Simulation summary

CdSiBr6 in No. 148 by PBEsol => calculated minimum direct energy gap 1.212 eV
Sr2CuIn3 in No. 8, keeping the Sr2AuIn3 lattice by r2SCAN => electronic density of states near the Fermi level (within about 0.2 eV) 0.508 states/eV per atom, unscreened plasma energy averaged over polarisation directions 3.364 eV, direction-averaged ρλ 22.90 10⁻¹⁶ Ω m²
SrMg3SnN4 in No. 8, (001) in-plane biaxial strain of +2.25% by HSE06 => calculated band gap 2.12 eV
Mo2Si2C in No. 194, keeping the Mo2Ga2C lattice by r2SCAN => average nearest-neighbor distance ⟨dNN⟩ 2.290 Å, average of the 10 shortest interatomic distances from the Si site 2.870 Å
CsKF2 in R-3m, on the lattice of RbKF2 by CAM-B3LYP => calculated minimum direct energy gap 11.30 eV
ScGa2N3 in Cmc21 by PBEsol (remark: without LO-TO splitting) => top zone-centre optical mode 700 1/cm
CuIn2AsSe2 in No. 119, (001) in-plane biaxial strain of +3% by r2SCAN => lowest q = 0 optical phonon frequency ν_opt (minus sign if imaginary) 46.94 1/cm
Rb2NaCaF6 in No. 225, at 12 gigapascals by HISS (remark: without LO-TO splitting) => top zone-centre optical mode 562 1/cm
Mg6Pd2Cu in No. 164 by TM => electronic density of states near the Fermi level (within about 0.2 eV) 0.367 states/eV per atom
SrHgIn2Ge in No. 107, (110) in-plane biaxial strain of -2.4% by mBEEF => electronic density of states near the Fermi level (within about 0.2 eV) 0.294 states/eV per atom, strain energy per atom 5.088 meV atom⁻¹, average of the two in-plane principal stresses (tension taken as positive) -1.377 GPa
ZrHfZn in No. 107 by LDA => lowest q = 0 optical phonon frequency ν_opt (minus sign if imaginary) 131.7 1/cm
Hf2ZrTiS8 in No. 6 by rVV10 => mean atomic volume 22.3 Å3/atom
ordered Ga0.5Sc0.5N in No. 12 by r2SCAN+SOC => mean atomic volume 10.5 Å3/atom
AgCuZn2 in I-4m2 by PBEsol => in-plane ρ0 × λ (⊥ c) 7.726 10⁻¹⁶ Ω m², out-of-plane (c-axis) ρλ product 12.67 10⁻¹⁶ Ω m², ν_VRH 0.397
Ca2CdZn3Se6 in No. 156 by TASK => hole effective mass (harmonic mean over directions) 0.607 m_0
Sr2CrNbO6 in No. 12, uniaxial strain ε = +2% along [010] by CAM-B3LYP (remark: not the ground state) => largest on-site spin moment 2.568 Bohr magnetons, strain energy per atom 4.138 meV atom⁻¹, σ (uniaxial, tension positive) 5.393 GPa
LiSr2AgO4 in P4/mmm by HSE03+SOC => calculated minimum direct energy gap 2.182 eV
Cd2HgMgSSe3 in No. 6 by PET-OMat-S (machine-learned potential) => modulus of rigidity (Hill average) 15.62 GPa, E_Hill 42.07 GPa, Γ-point frequency of the computational cell's topmost phonon branch 297.7 1/cm, mixing energy relative to Cd3MgSSe3 and Hg3MgSSe3 in the Pm structure 2.998 meV atom⁻¹, ν_VRH 0.347, polycrystalline longitudinal sound velocity 3.555 km/s
In2GaPAs2 in No. 44 by HSE06 (remark: doubtful: it includes the strain energy of another functional's geometry) => formation energy from the elements -0.37 eV per atom
ZrCoBi in No. 216, uniaxial strain ε = -2% along [110] by PBEsol => strain energy per atom 4.013 meV atom⁻¹, σ (uniaxial, tension positive) -3.328 GPa
RbCdIrBr4Cl2 in C2 by HSE06 => calculated band gap 3.37 eV
ordered Hf0.75Zr0.25 in No. 25, keeping the Sc3Zr lattice by r2SCAN => electronic density of states near the Fermi level (within about 0.2 eV) 0.752 states/eV per atom, mean Fermi speed 3.832 10⁵ m/s, unscreened plasma energy averaged over polarisation directions 3.905 eV, direction-averaged ρλ 15.20 10⁻¹⁶ Ω m²
B1 SbAl by PBEsol => bulk modulus 69 GPa [measured: SbAl (zincblende, F-43m): bulk modulus 58.2 GPa]
ordered Mo0.75W0.25O3 in No. 1 by HSE06 => formation energy from the elements -1.93 eV per atom